DFT results

Task: estimate the PET-OMAD-S (machine-learned potential) result for monoclinic As₄Sb₂Sr₃Zn₆ [#12].
Answer: transverse speed of sound in a polycrystal 2.184 km/s and elastic Debye temperature 253.9 K

Task: estimate the PBE result for a (100) slab of cuprostibite (dicopper antimonide) (t_film = 8.1 Å).
Answer: surface energy 0.77 J/m²

Task: estimate the PBEsol result for orthorhombic MgO₄SiZn [#24].
Answer: density 3.815 g/cm³, mean distance to the nearest neighbour 1.737 Å, lattice constant a 6.508 Å, lattice constant b 6.814 Å, lattice constant c 7.136 Å and mean distance from Mg to its 4 nearest neighbours 1.972 Å

Q: What does SCAN give for a N atom occupying an O lattice site (NO) (site 4 of 4) in monoclinic Bi₂O₈TiW [#5] (dopant: N, 12.5%)?
A: The net spin moment of the cell is 1 μB and the largest spin moment on one atom is 0.585 μB.

Task: estimate the HSE06 result for a sheet of MnCrAl2O4Cl4 [Fmm2] (1 layer) (remark: doubtful).
Answer: electron affinity 6.02 eV

Q: What does LDA give for the (10-10) surface of PbSnS2 [R-3m] (7.1 Å film)?
A: The electron affinity is 4.49 eV.

Q: What does LDA give for monoclinic ordered Hf₀.₅Ti₀.₅Se₂ [#12] (remark: doubtful: it includes the strain energy of another functional's geometry)?
A: The formation energy is -1.20 eV per atom.

Task: estimate the PW91 result for Ge4SiC3 [P3m1].
Answer: density of states within about 0.2 eV of the Fermi level 0.168 states/eV per atom